Relaxed structures from a DFT study of Fe on Al's site at the Al core of the 30° Shockley partial in AlAs (F-43m)

They can include metastable forms and reference structures, such as a clean host or a free molecule. Learned potentials proposed many of the starting structures, and made any amorphous part.

The defect in the dipole's cell (Al287As288Fe, charge +3, net moment 4 μB), relaxed in r2SCAN:
576
Lattice="21.4726 -19.6914 0.9582 20.3661 19.6914 -0.876 0 0 16.0645" pbc="T T T"
As 12.511 9.41 -0.369
Al 14.844 10.227 -0.262
Al 28.766 10.237 -0.307
As 14.866 12.703 -0.254
As 17.216 6.142 -0.198
As 24.183 6.135 -0.155
Al 19.538 6.953 -0.162
Al 26.484 6.965 -0.208
As 19.511 9.411 -0.188
As 26.461 9.413 -0.226
Al 21.83 10.225 -0.18
As 21.831 12.683 -0.158
Al 17.204 13.51 -0.177
Al 24.146 13.499 -0.183
As 21.942 2.855 -0.066
Al 17.285 3.687 -0.124
Al 24.241 3.682 -0.084
As 17.259 15.979 -0.109
As 24.168 15.957 -0.115
Al 19.601 16.807 -0.073
Al 15.242 0.416 0.049
Al 29.001 0.45 0.043
As 12.996 -0.461 0.13
As 19.77 -0.415 0.069
As 26.735 -0.428 0.099
Al 22.076 0.402 0.067
As 17.595 -3.686 0.205
As 24.584 -3.697 0.222
Al 19.904 -2.869 0.18
Al 13.017 -2.923 0.28
Al 26.902 -2.886 0.264
As 29.334 -6.97 0.4
As 31.678 -3.627 0.402
Al 10.744 -6.304 0.46
Al 31.66 -6.128 0.492
As 10.78 -3.896 0.466
As 8.403 -7.016 0.591
Al 6.102 -2.904 0.702
Al 34.039 -2.898 0.755
As 6.145 -0.432 0.84
Al 3.907 0.441 0.939
As 34.297 -0.418 1.022
As 41.228 -0.417 1.021
Al 38.929 0.425 1.056
As 4.236 2.882 1.192
Al 6.599 3.679 1.266
Al 34.595 3.795 1.416
As 6.653 6.14 1.373
Al 32.232 0.666 1.512
As 34.594 6.224 1.486
Al 8.999 6.92 1.559
Al 11.343 10.241 1.618
As 11.441 2.815 1.667
As 32.273 3.042 1.653
As 13.706 6.135 1.716
Al 29.948 7.014 1.678
As 29.942 9.451 1.685
As 9.595 -0.616 1.751
Al 13.764 3.675 1.792
As 27.657 6.16 1.797
Al 16.035 6.953 1.794
As 16.017 9.418 1.76
As 22.99 9.407 1.826
Al 18.346 10.229 1.814
Al 25.301 10.224 1.79
As 18.359 12.693 1.833
As 25.297 12.677 1.81
As 18.46 2.861 1.908
As 25.41 2.858 1.934
Al 20.773 3.679 1.929
Al 27.685 3.714 1.86
As 20.706 6.134 1.856
Al 23.018 6.952 1.851
Al 20.685 13.509 1.856
As 20.733 15.971 1.927
Al 23.057 16.804 1.916
Al 21.082 -15.981 2.14
As 16.314 -0.414 2.113
As 23.265 -0.424 2.087
As 30.193 -0.414 2.121
Al 11.786 0.401 2.056
Al 18.616 0.41 2.076
Al 25.558 0.408 2.084
As 18.753 -16.812 2.165
As 21.144 -13.524 2.231
Al 23.472 -12.707 2.247
As 21.084 -3.69 2.196
Al 16.442 -2.87 2.216
Al 23.397 -2.88 2.21
Al 16.546 -12.669 2.284
As 16.535 -10.223 2.32
As 23.492 -10.246 2.282
Al 18.853 -9.412 2.279
Al 25.821 -9.438 2.331
As 18.826 -6.958 2.268
As 25.815 -6.972 2.31
Al 14.184 -6.16 2.347
Al 21.142 -6.147 2.258
As 14.143 -3.704 2.308
As 28.111 -3.691 2.306
Al 28.142 -6.165 2.385
Al 9.564 -3.016 2.391
Al 30.441 -2.887 2.364
As 30.493 -10.291 2.478
Al 11.895 -9.441 2.458
As 11.882 -6.999 2.492
As 32.833 -6.963 2.528
Al 7.239 -6.208 2.611
Al 35.175 -6.176 2.706
As 7.253 -3.759 2.661
Al 7.497 0.411 2.728
As 35.223 -3.697 2.77
Al 37.582 -2.892 2.864
As 2.822 -0.423 2.949
Al 0.532 0.422 2.989
As 37.754 -0.423 3.05
Al 35.498 0.476 3.073
As 7.819 2.819 3.26
As 35.675 2.911 3.401
Al 33.444 7.01 3.523
Al 10.19 3.583 3.608
As 10.181 6.068 3.596
As 12.511 9.408 3.649
Al 31.082 3.803 3.691
As 31.122 6.226 3.672
Al 12.51 6.928 3.702
Al 28.777 10.245 3.707
As 14.945 2.855 3.84
As 17.21 6.134 3.818
Al 26.49 6.97 3.81
As 19.511 9.411 3.825
As 26.469 9.42 3.79
Al 14.843 10.225 3.757
Al 21.831 10.229 3.835
As 14.864 12.699 3.767
Al 17.2 13.506 3.841
Al 24.16 13.511 3.831
As 21.95 2.857 3.949
As 28.845 2.892 3.879
Al 17.274 3.676 3.895
Al 24.248 3.685 3.935
As 24.189 6.138 3.861
Al 19.533 6.951 3.854
As 21.842 12.69 3.855
As 17.252 15.973 3.912
As 24.213 15.975 3.896
Al 19.59 16.801 3.945
As 22.217 -16.812 4.142
As 19.808 -0.418 4.081
As 26.734 -0.431 4.117
Al 15.087 0.408 4.086
Al 22.104 0.405 4.082
Al 28.994 0.459 4.098
Al 17.635 -15.963 4.192
Al 24.555 -15.985 4.163
Al 19.998 -12.692 4.247
As 17.612 -3.694 4.22
As 24.583 -3.697 4.239
Al 19.918 -2.873 4.196
As 12.75 -0.43 4.192
As 17.675 -13.51 4.28
As 24.625 -13.527 4.257
Al 26.96 -12.719 4.329
As 20.005 -10.236 4.284
Al 15.38 -9.419 4.342
Al 22.328 -9.424 4.286
As 15.356 -6.971 4.338
As 22.31 -6.964 4.274
Al 24.633 -6.16 4.305
Al 17.666 -6.148 4.279
Al 12.959 -2.882 4.3
Al 26.903 -2.89 4.286
As 26.991 -10.252 4.352
As 13.07 -10.249 4.432
As 29.335 -6.968 4.417
As 31.684 -3.631 4.429
Al 29.326 -9.45 4.462
Al 10.689 -6.144 4.484
Al 31.663 -6.134 4.51
As 10.645 -3.657 4.496
As 8.396 -6.997 4.607
Al 6.172 -2.901 4.712
Al 34.046 -2.902 4.78
As 6.426 -0.435 4.805
Al 4.086 0.411 4.921
As 41.192 -0.423 5.05
As 34.297 -0.418 5.053
Al 38.909 0.428 5.091
As 4.264 2.867 5.196
Al 6.615 3.669 5.264
As 6.662 6.134 5.376
Al 34.601 3.795 5.452
As 34.595 6.224 5.517
Al 32.254 0.663 5.634
Al 9.003 6.921 5.568
Al 11.344 10.243 5.635
As 11.398 2.785 5.707
As 32.279 3.041 5.689
As 13.694 6.116 5.736
Al 29.953 7.003 5.704
As 29.944 9.443 5.699
Al 13.741 3.649 5.818
As 27.659 6.159 5.815
Al 16.028 6.941 5.81
As 16.015 9.406 5.774
As 22.987 9.406 5.841
Al 18.344 10.222 5.829
Al 25.298 10.221 5.805
As 18.362 12.687 5.846
As 25.29 12.672 5.829
As 18.464 2.862 5.92
Al 20.775 3.68 5.942
Al 27.687 3.714 5.892
As 20.706 6.135 5.87
Al 23.017 6.952 5.865
Al 20.687 13.507 5.868
As 20.74 15.969 5.934
Al 23.063 16.807 5.917
As 25.411 2.856 5.953
As 16.331 -0.421 6.065
As 23.269 -0.423 6.112
As 30.193 -0.419 6.145
Al 18.627 0.41 6.059
Al 25.565 0.406 6.114
As 18.747 -16.809 6.186
Al 21.076 -15.977 6.159
As 21.14 -13.521 6.248
As 21.085 -3.69 6.218
Al 16.441 -2.875 6.215
Al 23.398 -2.879 6.23
Al 16.548 -12.668 6.307
Al 23.467 -12.7 6.264
As 16.535 -10.222 6.344
As 23.491 -10.241 6.298
Al 18.853 -9.411 6.299
As 18.825 -6.957 6.291
As 25.815 -6.97 6.328
Al 14.187 -6.166 6.346
Al 21.142 -6.147 6.277
As 14.143 -3.713 6.285
As 28.111 -3.692 6.326
Al 11.659 0.387 6.274
Al 11.895 -9.448 6.44
Al 25.82 -9.436 6.35
As 11.884 -7.007 6.437
Al 28.143 -6.166 6.404
Al 30.442 -2.891 6.391
As 30.494 -10.29 6.491
As 32.834 -6.961 6.548
Al 7.233 -6.218 6.636
Al 9.536 -3.012 6.628
Al 35.174 -6.172 6.727
As 7.23 -3.773 6.713
As 35.222 -3.691 6.8
Al 37.581 -2.89 6.886
As 2.86 -0.417 6.895
Al 7.365 0.435 6.948
Al 0.567 0.423 6.959
As 37.736 -0.42 7.084
Al 35.47 0.48 7.139
As 9.54 -0.607 7.249
As 7.78 2.854 7.296
As 35.673 2.913 7.437
Al 33.436 7.031 7.549
Al 10.166 3.601 7.637
As 10.172 6.08 7.614
Al 31.1 3.777 7.746
As 31.127 6.212 7.699
Al 12.507 6.93 7.717
As 12.511 9.409 7.664
Al 28.767 10.235 7.718
As 17.215 6.142 7.834
Al 26.484 6.963 7.828
As 19.51 9.411 7.842
As 26.461 9.411 7.805
Al 14.846 10.221 7.77
As 14.872 12.692 7.778
Al 24.145 13.5 7.848
As 14.968 2.857 7.853
As 28.852 2.891 7.904
Al 17.285 3.686 7.908
As 24.183 6.134 7.876
Al 19.537 6.953 7.87
Al 21.829 10.225 7.851
As 21.831 12.683 7.873
Al 17.208 13.503 7.854
As 17.27 15.969 7.922
As 24.167 15.957 7.915
As 21.943 2.855 7.966
Al 24.243 3.682 7.953
Al 19.609 16.804 7.957
As 22.23 -16.811 8.148
As 19.773 -0.414 8.1
As 26.757 -0.425 8.14
Al 15.241 0.415 8.081
Al 22.08 0.402 8.098
Al 29.027 0.462 8.138
Al 17.633 -15.964 8.215
Al 24.566 -15.986 8.166
As 17.595 -3.686 8.237
Al 19.905 -2.869 8.211
As 12.996 -0.462 8.161
As 17.677 -13.511 8.299
As 24.63 -13.527 8.264
Al 19.999 -12.693 8.266
Al 26.967 -12.728 8.339
As 20.008 -10.237 8.301
Al 22.33 -9.424 8.305
As 22.313 -6.965 8.29
Al 24.635 -6.157 8.322
Al 17.656 -6.142 8.296
As 24.587 -3.695 8.255
Al 13.017 -2.923 8.312
Al 26.905 -2.885 8.306
As 26.994 -10.258 8.366
Al 15.371 -9.41 8.361
As 15.341 -6.959 8.357
As 29.336 -6.968 8.435
As 13.052 -10.218 8.451
Al 29.327 -9.451 8.478
Al 10.743 -6.305 8.491
Al 31.663 -6.126 8.53
As 10.779 -3.896 8.497
As 31.686 -3.623 8.456
As 8.402 -7.018 8.619
Al 6.101 -2.903 8.732
Al 34.05 -2.872 8.81
As 6.145 -0.431 8.87
As 41.263 -0.422 9.048
Al 3.908 0.442 8.967
As 34.252 -0.393 9.108
Al 38.975 0.424 9.083
As 4.236 2.883 9.222
Al 6.598 3.679 9.297
As 6.653 6.14 9.404
Al 34.588 3.795 9.488
As 34.598 6.225 9.53
Al 8.999 6.919 9.591
As 11.441 2.815 9.699
As 32.282 3.025 9.748
As 13.706 6.134 9.748
Al 29.943 7.025 9.71
As 29.94 9.461 9.712
Al 11.343 10.241 9.651
As 9.594 -0.616 9.782
Al 13.764 3.674 9.824
As 27.657 6.159 9.83
Al 16.036 6.951 9.827
As 16.019 9.414 9.793
Al 18.347 10.226 9.847
Al 25.3 10.225 9.821
As 25.296 12.678 9.841
As 18.459 2.862 9.94
Al 27.691 3.711 9.918
As 20.705 6.135 9.888
Al 23.017 6.953 9.883
As 22.989 9.408 9.858
As 18.361 12.689 9.866
Al 20.686 13.507 9.889
Al 23.059 16.803 9.949
As 25.412 2.858 9.968
Al 20.772 3.679 9.96
As 20.736 15.969 9.961
As 16.314 -0.414 10.144
As 23.265 -0.423 10.117
Al 11.785 0.4 10.088
Al 18.617 0.411 10.106
Al 25.56 0.408 10.12
As 18.766 -16.811 10.197
Al 21.09 -15.979 10.171
As 21.083 -3.69 10.227
Al 16.442 -2.869 10.247
Al 23.396 -2.878 10.243
As 30.187 -0.414 10.19
Al 32.349 0.657 10.221
As 21.148 -13.522 10.263
Al 16.548 -12.667 10.322
Al 23.474 -12.706 10.279
As 23.493 -10.246 10.314
Al 18.854 -9.41 10.312
As 18.826 -6.957 10.301
As 25.814 -6.973 10.343
Al 21.142 -6.146 10.29
As 14.143 -3.703 10.339
As 28.107 -3.693 10.344
As 16.537 -10.221 10.355
Al 25.821 -9.438 10.364
Al 14.183 -6.158 10.379
Al 28.14 -6.164 10.42
Al 9.563 -3.016 10.422
Al 30.433 -2.877 10.415
As 30.493 -10.291 10.51
Al 11.893 -9.436 10.49
As 11.881 -6.995 10.523
As 32.835 -6.964 10.563
Al 7.239 -6.207 10.639
Al 35.179 -6.186 10.736
As 7.252 -3.758 10.691
As 35.24 -3.713 10.797
Al 7.495 0.411 10.76
Al 37.598 -2.901 10.895
As 2.833 -0.424 10.982
Al 0.547 0.422 11.023
As 37.838 -0.44 11.073
Al 35.591 0.438 11.076
As 7.818 2.819 11.292
As 35.703 2.887 11.44
Al 10.189 3.582 11.64
As 10.181 6.067 11.628
Al 33.437 7.024 11.558
Al 31.1 3.851 11.747
As 31.109 6.269 11.707
Al 12.51 6.927 11.734
As 12.511 9.406 11.681
Al 28.774 10.253 11.735
Al 26.489 6.973 11.841
As 26.468 9.423 11.821
Al 14.844 10.221 11.79
As 14.867 12.693 11.799
As 14.945 2.855 11.872
As 28.865 2.886 11.916
Al 17.274 3.675 11.928
As 17.21 6.134 11.851
As 24.188 6.139 11.892
Al 19.533 6.95 11.887
As 19.511 9.411 11.859
Al 21.832 10.228 11.868
As 21.842 12.69 11.889
Al 17.203 13.501 11.875
Al 24.16 13.511 11.864
As 17.258 15.967 11.948
As 24.213 15.975 11.93
As 21.948 2.858 11.98
Al 24.245 3.686 11.966
Al 19.594 16.799 11.979
As 19.805 -0.418 12.111
Al 15.088 0.408 12.117
Al 22.1 0.406 12.111
As 22.223 -16.811 12.174
Al 17.644 -15.963 12.225
Al 24.558 -15.985 12.195
Al 19.917 -2.872 12.227
As 12.75 -0.428 12.224
As 26.72 -0.425 12.156
Al 28.994 0.434 12.172
As 17.682 -13.51 12.312
As 24.627 -13.527 12.29
Al 20.002 -12.691 12.28
As 20.007 -10.235 12.317
Al 22.329 -9.423 12.319
As 22.309 -6.964 12.306
Al 24.632 -6.159 12.337
Al 17.667 -6.145 12.311
As 17.612 -3.692 12.252
As 24.58 -3.698 12.271
Al 12.959 -2.881 12.332
Al 26.896 -2.882 12.32
Al 26.962 -12.719 12.361
As 26.992 -10.252 12.384
Al 15.381 -9.414 12.375
As 15.357 -6.966 12.37
As 29.335 -6.968 12.449
As 13.071 -10.237 12.464
Al 29.326 -9.449 12.494
Al 10.688 -6.141 12.515
Al 31.662 -6.126 12.543
As 10.645 -3.654 12.528
As 31.685 -3.628 12.466
As 8.394 -6.99 12.637
Al 6.173 -2.902 12.745
Al 34.053 -2.889 12.782
As 6.427 -0.436 12.84
As 34.305 -0.411 12.984
Al 4.087 0.41 12.959
As 41.215 -0.427 13.086
Al 38.938 0.427 13.126
As 4.264 2.866 13.231
Fe 32.23 0.686 13.269
Al 6.615 3.669 13.297
As 6.662 6.133 13.409
Al 34.583 3.797 13.461
As 34.6 6.229 13.54
Al 9.004 6.92 13.601
As 11.398 2.785 13.74
As 32.281 3.026 13.699
Al 29.939 7.032 13.731
As 29.938 9.466 13.732
Al 11.344 10.243 13.666
As 13.695 6.115 13.768
As 27.654 6.162 13.845
Al 16.028 6.941 13.844
As 16.015 9.407 13.809
Al 25.299 10.222 13.837
Al 13.741 3.649 13.85
Al 27.688 3.714 13.908
As 20.706 6.135 13.903
Al 23.018 6.952 13.897
As 22.988 9.406 13.874
Al 18.345 10.222 13.863
As 18.361 12.687 13.882
As 25.291 12.673 13.862
Al 20.687 13.507 13.903
As 18.463 2.862 13.953
As 25.409 2.859 13.983
Al 20.774 3.68 13.974
As 20.739 15.969 13.971
Al 23.063 16.807 13.953
As 16.331 -0.42 14.097
As 23.255 -0.424 14.145
Al 18.627 0.41 14.091
Al 25.547 0.408 14.14
As 18.76 -16.81 14.218
Al 21.084 -15.977 14.193
Al 16.442 -2.874 14.247
As 30.261 -0.378 14.179
As 21.145 -13.52 14.28
Al 16.55 -12.665 14.334
Al 23.47 -12.7 14.297
As 23.492 -10.241 14.33
Al 18.855 -9.41 14.33
As 18.825 -6.956 14.323
Al 21.142 -6.147 14.309
As 14.143 -3.71 14.317
As 21.082 -3.69 14.25
Al 23.395 -2.879 14.261
Al 11.66 0.387 14.306
As 16.538 -10.219 14.375
Al 25.821 -9.435 14.382
As 25.815 -6.97 14.359
Al 14.188 -6.163 14.378
Al 28.142 -6.161 14.433
As 28.112 -3.69 14.353
Al 30.43 -2.84 14.408
As 30.495 -10.29 14.523
Al 11.893 -9.439 14.472
As 11.883 -7 14.469
As 32.834 -6.962 14.577
Al 7.234 -6.218 14.67
As 7.231 -3.773 14.747
Al 9.537 -3.012 14.661
Al 35.172 -6.17 14.751
As 35.221 -3.687 14.812
Al 37.578 -2.885 14.911
As 2.857 -0.417 14.935
Al 0.562 0.422 15.004
Al 7.366 0.435 14.983
As 37.722 -0.414 15.093
Al 35.447 0.484 15.085
As 9.54 -0.607 15.284
As 7.78 2.854 15.329
As 35.672 2.91 15.441
As 10.173 6.08 15.646
Al 33.434 7.034 15.566
Al 10.166 3.601 15.67
Al 31.093 3.806 15.708
As 31.119 6.235 15.716
Al 12.507 6.931 15.75
As 14.968 2.857 15.886
As 28.853 2.893 15.922
As 22.23 -16.812 16.186
Al 17.632 -15.966 16.239
Al 24.566 -15.987 16.202
As 17.677 -13.513 16.327
As 24.629 -13.528 16.298
Al 19.999 -12.693 16.297
As 20.008 -10.237 16.333
Al 22.33 -9.424 16.337
As 22.313 -6.966 16.323
Al 17.656 -6.141 16.328
Al 26.967 -12.728 16.371
As 26.993 -10.259 16.398
Al 15.371 -9.409 16.391
As 15.342 -6.958 16.389
Al 24.634 -6.158 16.353
As 13.052 -10.215 16.48
Al 29.327 -9.453 16.509
